Task: estimate the DFT-HSE06 result for interstitial O in amorphous In-Ga-Zn oxide (In:Ga:Zn = 3:2:1) (at a site where it rests at charge 0 as a peroxide ion, with O bonded to In at 2.35 Å, In at 2.38 Å, In at 2.44 Å, and O bonded to In at 2.13 Å, In at 2.17 Å, In at 2.43 Å) (remark: a learned potential made the glass; not checked against measurements, and a related check on crystals missed; a single hole may be bound too weakly; one site in one model).
Answer: (0/1-) acceptor level below the conduction band 1.01 eV, (1-/2-) double acceptor level below the conduction band 1.07 eV, (0/1-) acceptor level above the valence band 1.37 eV and (1-/2-) double acceptor level above the valence band 1.31 eV

Task: estimate the DFT-r2SCAN result for N on O's site in amorphous InGaZnO4 of low density (5.53 g/cm³) (at an O site originally bonded to Ga at 1.85 Å, Zn at 1.87 Å, Zn at 1.97 Å) (remark: a learned potential made the glass; not checked against measurements, and a related check on crystals missed; a single hole may be bound too weakly; one site in one model).
Answer: (1+/0) donor level below the conduction band 0.86 eV and (1+/0) donor level above the valence band 0.64 eV